First-principles data

SnS monolayer (SnS structure type), ε_biaxial = +1%, optimised from a polar initial guess
functional: r²SCAN+rVV10
remark: not checked against measurements
2D stress σ along the armchair direction (σ > 0 for tension): 0.30 N/m
stress along the zig-zag direction (2D, positive for tension): 0.56 N/m